NbNi4Co in F-43m by PET-OMat-S (machine-learned potential) => lowest Γ-point phonon frequency excluding acoustic modes (imaginary reported as negative) 62.74 cm-1
C8H18N2O4 in C2/m, at 4 GPa by HSE06+D3(BJ) => lowest Γ-point phonon frequency excluding acoustic modes (imaginary reported as negative) -114.4 cm-1
CaCdOS in P6_3mc by GGA-PBEsol => lowest Γ-point phonon frequency excluding acoustic modes (imaginary reported as negative) 48.83 cm-1
CrRh12Zn3 in P4/mmm by PET-OMat-S (machine-learned potential) => lowest Γ-point phonon frequency excluding acoustic modes (imaginary reported as negative) 64.10 cm-1
CdV2O4 in Cmcm by PET-OMat-S (machine-learned potential) (remark: not the ground state; doubtful: it relaxed to a cell whose proportions differ from the given one's by over 8%) => lowest Γ-point phonon frequency excluding acoustic modes (imaginary reported as negative) -178.8 cm-1
Sr2SnSb2 in Cmc2_1 by r2SCAN meta-GGA => lowest Γ-point phonon frequency excluding acoustic modes (imaginary reported as negative) 39.62 cm-1
Nb2CrN3 in I4/mmm by PET-OMat-S (machine-learned potential) => lowest Γ-point phonon frequency excluding acoustic modes (imaginary reported as negative) -144.9 cm-1
CoPtCuAl3 in Pmm2 by PET-OMat-S (machine-learned potential) => lowest Γ-point phonon frequency excluding acoustic modes (imaginary reported as negative) -107.5 cm-1
ZnIn4As4S in R3m by PET-OMAD-S (machine-learned potential) => lowest Γ-point phonon frequency excluding acoustic modes (imaginary reported as negative) 30.15 cm-1
BaPbO2 in P4/mmm by HSE06 hybrid DFT => lowest Γ-point phonon frequency excluding acoustic modes (imaginary reported as negative) -272.2 cm-1
Fe2NiAlC in P4/mmm by PET-OMat-S (machine-learned potential) => lowest Γ-point phonon frequency excluding acoustic modes (imaginary reported as negative) 130.7 cm-1
CrPt9Au2 in P4/mmm by MACE-MPA-0 (machine-learned potential) => lowest Γ-point phonon frequency excluding acoustic modes (imaginary reported as negative) 46.58 cm-1